Simulation summary

| Compound | Space group | System | Theory | Remark | Energy relative to its best terrace site [eV] |
|---|---|---|---|---|---|
| Cu | Fm-3m | adsorbed I* on the (111) facet, fcc-hollow adsorption of I midway between close-packed steps (type B, triangular microfacet), 3-fold coordinated by terrace Cu, I–I spacing 7.6 Å in the step direction, unreconstructed vicinal (332) with 11.7 Å terraces | r2SCAN+rVV10 on rescaled PBEsol geometries | not checked against measurements | 0.01 |